- H2 adsorbed on Mo(321) precovered with 6.3 I per nm², 1.11 nm² cell: rev-vdW-DF2 (remark: an adsorbed state may be short-lived) hydrogen–hydrogen bond length in the adsorbate 0.75 angstrom
- H2 adsorbed on Si-terminated tetragonal WSi2(112) precovered with 12.1 Si per nm², 1.24 nm² cell: rev-vdW-DF2 hydrogen–hydrogen bond length in the adsorbate 0.75 angstrom